Simulation summary

InGaZnO₄ (amorphous, quench rate = 3 K/ps), O atom (bonded to 3 In and 1 Ga; 3.52 Å from the defect) at interstitial H (charge -1; as H on metal; nearest metals Ga at 1.6 Å, Zn at 2.0 Å, Zn at 2.4 Å, Ga at 3.1 Å and Zn at 3.1 Å) by LAK on r2SCAN geometries (remark: such values missed their lab check; a learned potential made the glass; usually not the lowest form at this charge) => ¹⁷O NMR quadrupolar coupling parameter C_Q 2.93 MHz
amorphous phase of In-Ga-Zn-O with 3:1:2 cation stoichiometry, O atom (neighbours Ga at 1.87 Å (which has 4 O), In at 2.17 Å (5 O), In at 2.21 Å (6 O); 2.96 Å from the defect) at an O vacancy (charge 0; the missing O was bonded to 1 In, 1 Ga and 2 Zn; nearest metals Ga at 1.7 Å, Zn at 1.8 Å, Zn at 1.9 Å, In at 2.6 Å and Ga at 3.3 Å) by DFT-r2SCAN (remark: such values missed their lab check; a learned potential made the glass) => ¹⁷O NMR quadrupolar coupling parameter C_Q 3.83 MHz, quadrupole asymmetry parameter η 0.39
amorphous phase of In-Ga-Zn-O with 1:2:1 cation stoichiometry, O atom (bonded to 1 In, 2 Ga and 1 Zn; to 2 Ga and 1 Zn without the defect; 2.41 Å from the defect) at interstitial H (charge -1; as H on metal; nearest metals Ga at 1.7 Å, Zn at 1.7 Å, Ga at 2.5 Å, Zn at 2.7 Å and Ga at 3.0 Å) by LAK on r2SCAN geometries (remark: such values missed their lab check; a learned potential made the glass; usually not the lowest form at this charge; includes a lasting rearrangement of the glass) => ¹⁷O NMR quadrupolar coupling parameter C_Q 1.82 MHz
amorphous phase of In-Ga-Zn-O with 2:1:1 cation stoichiometry, O atom (bonded to 1 In, 1 Ga and 1 Zn; 3.13 Å from the defect) at an O vacancy holding one H (charge -1; as H on metal; the missing O was bonded to 3 In and 1 Zn; nearest metals Ga at 1.6 Å, In at 1.7 Å, In at 2.4 Å, Zn at 3.0 Å and In at 3.6 Å) by DFT-r2SCAN (remark: such values missed their lab check; a learned potential made the glass; metals trap two of the electrons, and in HSE06 such forms are almost never as stable as charge +1) => ¹⁷O NMR quadrupolar coupling parameter C_Q 4.60 MHz, quadrupole asymmetry parameter η 0.51
amorphous In-Ga-Zn oxide (In:Ga:Zn = 4:2:3), O atom (bonded to 2 In, 1 Ga and 1 Zn; 3.36 Å from the defect) at interstitial H (charge +1; as a hydroxyl; nearest metals Zn at 2.5 Å, Zn at 2.7 Å, Zn at 2.8 Å, In at 2.9 Å and Ga at 3.6 Å) by HSE06 on r2SCAN geometries (remark: such values missed their lab check; a learned potential made the glass) => ¹⁷O NMR quadrupolar coupling parameter C_Q 1.58 MHz
In-Ga-O in the amorphous phase (In:Ga at. ratio 1:1), O atom (bonded to 2 In and 2 Ga at 1.94 to 2.34 Å), quenched sample no. 2, free of defects by LAK on r2SCAN geometries (remark: such values missed their lab check; a learned potential made the glass) => ¹⁷O NMR quadrupolar coupling parameter C_Q 2.03 MHz
In-Zn-O in the amorphous phase (In:Zn at. ratio 1:1), O atom (bonded to 2 In and 2 Zn at 1.94 to 2.18 Å) (the higher in coupling of 2 such), quenched sample no. 2, free of defects by HSE06 on r2SCAN geometries (remark: such values missed their lab check; a learned potential made the glass) => ¹⁷O NMR quadrupolar coupling parameter C_Q 2.87 MHz
In-Ga-O in the amorphous phase (In:Ga at. ratio 3:1), O atom (bonded to 3 In; 3.47 Å from the defect) at interstitial H (charge +1; as a hydroxyl; nearest metals In at 2.6 Å, In at 2.7 Å, In at 2.8 Å, Ga at 2.9 Å and In at 3.5 Å) by HSE06 on r2SCAN geometries (remark: such values missed their lab check; a learned potential made the glass) => ¹⁷O NMR quadrupolar coupling parameter C_Q 5.74 MHz
amorphous In-Ga-Zn oxide (In:Ga:Zn = 1:3:2), O atom (bonded to 1 In and 2 Ga; 2.67 Å from the defect) at interstitial H (charge +1; as a hydroxyl; nearest metals Ga at 2.5 Å, Ga at 2.6 Å, In at 2.9 Å, In at 3.3 Å and Zn at 3.5 Å) by HSE06 on r2SCAN geometries (remark: such values missed their lab check; a learned potential made the glass) => ¹⁷O NMR quadrupolar coupling parameter C_Q 4.24 MHz
amorphous In-Zn oxide (In:Zn = 1:5), O atom (bonded to 1 In and 4 Zn; to 4 Zn without the defect; 2.51 Å from the defect) at interstitial H (charge -1; as H on metal; nearest metals Zn at 1.6 Å, Zn at 1.9 Å, Zn at 2.4 Å, Zn at 2.4 Å and Zn at 2.9 Å) by HSE06 on r2SCAN geometries (remark: such values missed their lab check; a learned potential made the glass; usually not the lowest form at this charge) => ¹⁷O NMR quadrupolar coupling parameter C_Q 0.75 MHz
amorphous phase of In-Ga-Zn-O with 3:1:1 cation stoichiometry, O atom (bonded to 3 In and 1 Ga; 3.62 Å from the defect) at interstitial H (charge -1; as a hydroxyl; nearest metals In at 2.5 Å, Zn at 2.7 Å, In at 2.7 Å, In at 2.8 Å and Zn at 3.1 Å) by LAK on r2SCAN geometries (remark: such values missed their lab check; a learned potential made the glass; it may ionize in a larger cell; metals trap two of the electrons, and in HSE06 such forms are almost never as stable as charge +1) => ¹⁷O NMR quadrupolar coupling parameter C_Q -3.45 MHz
amorphous phase of In-Ga-Zn-O with 1:1:2 cation stoichiometry, O atom (bonded to 1 In, 1 Ga and 1 Zn at 1.80 to 2.08 Å), quenched sample no. 2, free of defects by HSE06 on r2SCAN geometries (remark: such values missed their lab check; a learned potential made the glass) => ¹⁷O NMR quadrupolar coupling parameter C_Q 5.46 MHz
Ga-Zn-O in the amorphous phase (Ga:Zn at. ratio 5:1), O atom (neighbours Ga at 1.88 Å (which has 4 O), Ga at 1.92 Å (5 O), Zn at 1.93 Å (5 O); 2.4 Å from the defect) at interstitial H (charge -1; as H on metal; nearest metals Ga at 1.7 Å, Ga at 2.0 Å, Ga at 2.5 Å, Zn at 2.9 Å and Ga at 3.1 Å) by DFT-r2SCAN (remark: such values missed their lab check; a learned potential made the glass; usually not the lowest form at this charge) => ¹⁷O NMR quadrupolar coupling parameter C_Q 4.78 MHz, quadrupole asymmetry parameter η 0.04
In-Ga-O in the amorphous phase (In:Ga at. ratio 2:1), O atom (bonded to 2 In and 1 Ga at 1.93 to 2.13 Å), quenched sample no. 1, free of defects by DFT-r2SCAN (remark: such values missed their lab check; a learned potential made the glass) => ¹⁷O NMR quadrupolar coupling parameter C_Q 5.43 MHz, quadrupole asymmetry parameter η 0.33
a-Ga₂O₃, O atom (bonded to 3 Ga; 3.65 Å from the defect) at an O vacancy (charge +2; the missing O was bonded to 3 Ga; nearest metals Ga at 1.9 Å, Ga at 2.1 Å, Ga at 2.3 Å, Ga at 3.0 Å and Ga at 3.1 Å) by HSE06 on r2SCAN geometries (remark: such values missed their lab check; a learned potential made the glass; includes a lasting rearrangement of the glass) => ¹⁷O NMR quadrupolar coupling parameter C_Q 5.38 MHz
amorphous phase of In-Ga-Zn-O with 2:1:2 cation stoichiometry, O atom (bonded to 3 In and 1 Zn; 3.12 Å from the defect) at interstitial H (charge -1; as a hydroxyl; nearest metals In at 2.6 Å, In at 2.6 Å, Zn at 2.7 Å, Zn at 2.8 Å and Zn at 3.0 Å) by LAK on r2SCAN geometries (remark: such values missed their lab check; a learned potential made the glass; it may ionize in a larger cell; metals trap two of the electrons, and in HSE06 such forms are almost never as stable as charge +1; includes a lasting rearrangement of the glass) => ¹⁷O NMR quadrupolar coupling parameter C_Q 3.01 MHz